DFT results

According to r2SCAN+rVV10 with HSE06 band edges, Na₃P(0001) [P6₃/mmc] on a SnSe(010) [Cmcm] substrate has a valence offset (film less substrate) of -0.588 eV and a conduction offset (film less substrate) of 0.0804 eV.
At the r2SCAN+rVV10 with HSE06 band edges level, P42/m La2Pd2O5(100) on P63/mmc MoS2(0001) shows a valence offset (film less substrate) of -0.250 eV and a conduction offset (film less substrate) of 1.16 eV.
According to r2SCAN+rVV10 with HSE06 band edges, BP(110) [F-43m] on a BeSe(110) [F-43m] substrate has a valence offset (film less substrate) of 0.941 eV and a conduction offset (film less substrate) of -0.444 eV.
At the r2SCAN+rVV10 with HSE06 band edges level, Pnma SrCO3(100) on R-3c Ga2O3(0001) shows a valence offset (film less substrate) of 0.616 eV and a conduction offset (film less substrate) of 2.38 eV.
According to r2SCAN+rVV10 with HSE06 band edges, SiB₃(110) [Imma] on a KLaO₂(0001) [R-3m] substrate has a valence offset (film less substrate) of -1.02 eV and a conduction offset (film less substrate) of -3.96 eV.
At the r2SCAN+rVV10 with HSE06 band edges level, HfO₂(001) [Pbca] on a SiO₂(001) [P4₁2₁2] substrate shows a valence offset (film less substrate) of 0.244 eV and a conduction offset (film less substrate) of -1.30 eV.
According to r2SCAN+rVV10 with HSE06 band edges, Ga₂Te₅(100) [I4/m] on a CaF₂(111) [Fm-3m] substrate has a valence offset (film less substrate) of 3.82 eV and a conduction offset (film less substrate) of -4.18 eV.
At the r2SCAN+rVV10 with HSE06 band edges level, BaAl₂O₄(0001) [P6₃22] on a Si(100) [Fd-3m] substrate, fit 3 shows a valence offset (film less substrate) of -4.65 eV and a conduction offset (film less substrate) of -0.136 eV.
According to r2SCAN+rVV10 with HSE06 band edges, InGaN₂(100) [Pmc2₁] [wurtzite (11-20)] on a KTaO₃(110) [Pm-3m] substrate, fit 2 has a valence offset (film less substrate) of 1.93 eV and a conduction offset (film less substrate) of 0.0952 eV.
At the r2SCAN+rVV10 with HSE06 band edges level, SiO₂(001) [I-42d] on a RuSi(100) [P2₁3] substrate shows a valence offset (film less substrate) of -3.37 eV and a conduction offset (film less substrate) of 3.76 eV.
According to r2SCAN+rVV10 with HSE06 band edges, HfSiO₄(100) [I4₁/amd] on an Y₂SiO₅(10-1) [C2/c] substrate has a valence offset (film less substrate) of -0.217 eV and a conduction offset (film less substrate) of 0.513 eV.
At the r2SCAN+rVV10 with HSE06 band edges level, BaH₂(001) [Pnma] on a BaSnO₃(100) [Pm-3m] substrate shows a valence offset (film less substrate) of 1.60 eV and a conduction offset (film less substrate) of 2.90 eV.